HSE06 hybrid DFT run on cubic GaAs, B replacing Ga adjacent to a Ga vacancy defect, charge -1, spin 1, about Cs symmetry, nucleus: As with 1 B at 2.12 Å and 2 Ga at 2.50 Å, with the most spin finished: quadrupole coupling eQVzz/h of ⁷⁵As = 44.8 MHz, field-gradient asymmetry η = 0.25, net spin on the atom (in its Voronoi cell) = 0.411 electrons, net s spin on the atom (in its PAW sphere) = 0.018 electrons, net p spin on the atom (in its PAW sphere) = 0.210 electrons